According to RPBE, an ordered alloy with Zn on 1 of 8 Ga sites in GaAs [F-43m] (neutral Ga7ZnAs8 cell of symmetry F-43m, in tension along [111], other stresses relaxed) (remark: not checked against measurements; earlier instabilities weren't tested) has an ideal strength in tension (first peak of the true stress vs. strain curve) of 9.72 GPa, a critical engineering strain ε_c at peak tensile stress of 15 % and a change in ideal tensile strength relative to the pure host of 1.6 %.
At the r²SCAN level, an ordered alloy with Sn on 1 of 8 Ge sites in Ge [Fd-3m] (neutral Ge7Sn cell of symmetry P-43m, in tension along [111], other stresses relaxed) (remark: not checked against measurements; earlier instabilities weren't tested) shows an ideal strength in tension (first peak of the true stress vs. strain curve) of 12.9 GPa, a critical engineering strain ε_c at peak tensile stress of 17.5 % and a change in ideal tensile strength relative to the pure host of -11.1 %.
At the RPBE level, an ordered alloy with yttrium at a site fraction x = 1/8 on the aluminum sublattice of AlN (aluminum nitride) [P63mc] (WZ structure, P3m1 Al7YN8 cell, charge state q = 0, tension ∥ [0001], other σ_ij = 0) (remark: not checked against measurements; earlier instabilities weren't tested) shows an ideal strength in tension (first peak of the true stress vs. strain curve) of 25.0 GPa, a critical engineering strain ε_c at peak tensile stress of 12.5 % and a change in ideal tensile strength relative to the pure host of -29.5 %.
According to GGA-PBEsol, BN (boron nitride) [F-43m] (under [100] uniaxial tensile stress) (remark: the same calculation in r2SCAN missed its lab check; in r2SCAN an instability sets in before the peak) has an ideal strength in tension (first peak of the true stress vs. strain curve) of 188.1 GPa.
At the GGA-PBEsol level, an ordered alloy with lead at a site fraction x = 1/16 on the silicon sublattice of Si (silicon) [Fd-3m] (charge-neutral Si15Pb cell with F-43m symmetry, under [111] uniaxial tensile stress, remaining stresses zero) (remark: not checked against measurements; earlier instabilities weren't tested) shows an ideal strength in tension (first peak of the true stress vs. strain curve) of 16.8 GPa, a critical engineering strain ε_c at peak tensile stress of 16.7 % and a change in ideal tensile strength relative to the pure host of -17.0 %.
According to HSE06 on r2SCAN geometries, C (carbon) [Fd-3m] (under [100] uniaxial tensile stress) (remark: the same calculation in r2SCAN missed its lab check) has an ideal strength in tension, estimated at the strain where the r2SCAN stress peaks of 227.7 GPa.
According to RPBE, Ir [Fm-3m] (in tension along [210], other stresses relaxed) (remark: the same calculation in r2SCAN missed its lab check; in r2SCAN an instability sets in before the peak) has an ideal strength in tension (first peak of the true stress vs. strain curve) of 29.1 GPa.
According to GGA-PBEsol, Si3N4 (silicon nitride) [P63/m] (β-Si3N4 type, [2-1-13] tension, other stress components relaxed) (remark: the same calculation in r2SCAN missed its lab check; the crystal gives way abruptly) has an ideal strength in tension (first peak of the true stress vs. strain curve) of 39.5 GPa.
At the GGA-PBEsol level, Ru (ruthenium) [P63/mmc] (under [2-1-10] uniaxial tensile stress) (remark: the same calculation in r2SCAN missed its lab check) shows an ideal strength in tension (first peak of the true stress vs. strain curve) of 32.1 GPa.
According to GGA-PBEsol, Al (aluminum) [Fm-3m] (under [100] uniaxial tensile stress) (remark: the same calculation in r2SCAN missed its lab check; in r2SCAN an instability sets in before the peak) has an ideal strength in tension (first peak of the true stress vs. strain curve) of 13.4 GPa.
At the r²SCAN level, InP (indium phosphide) [F-43m] (relaxed [100] tensile loading at a fixed hydrostatic pressure of 4 GPa, with the pressurized crystal as the stress and strain reference) (remark: not checked against measurements; in r2SCAN an instability sets in before the peak) shows an ideal strength in tension (first peak of the true stress vs. strain curve) of 23.0 GPa and a critical engineering strain ε_c at peak tensile stress of 32.5 %.
At the RPBE level, W (tungsten) [Im-3m] (relaxed [100] tensile loading at a fixed hydrostatic pressure of 8 GPa, with the pressurized crystal as the stress and strain reference) (remark: not checked against measurements) shows an ideal strength in tension (first peak of the true stress vs. strain curve) of 29.5 GPa and a critical engineering strain ε_c at peak tensile stress of 15 %.
At the r²SCAN level, MoSi2 (molybdenum disilicide) [I4/mmm] (C11b phase, under uniaxial tensile stress along [100]) (remark: this method missed its lab check; in r2SCAN an instability sets in before the peak) shows an ideal strength in tension (first peak of the true stress vs. strain curve) of 40.5 GPa and a σ_ideal/E of 0.105.
According to HSE06 on r2SCAN geometries, Ga2O3 (gallium oxide) [C2/m] (β-Ga2O3 structure, b < c < a, β = 104°, uniaxial tensile stress along [001]) (remark: the same calculation in r2SCAN missed its lab check; the functionals may not fail in the same way) has an ideal strength in tension, estimated at the strain where the r2SCAN stress peaks of 17.4 GPa.
According to RPBE, the Σ3 (111)[1-10] symmetric tilt grain boundary in fcc Cu (pulled along its normal at 0 K with the lateral lattice held, 12-site bicrystal 2.5 Å across at its narrowest with boundaries 12 Å apart, 450 eV cutoff) (remark: not checked against measurements; usually a few % past an instability) has a peak normal stress σ_max in an ab initio tensile test of 18.8 GPa.
At the r²SCAN level, BAs (boron arsenide) [F-43m] (under [111] uniaxial tensile stress) (remark: this method missed its lab check) shows an ideal strength in tension (first peak of the true stress vs. strain curve) of 28.2 GPa and a σ_ideal/E of 0.083.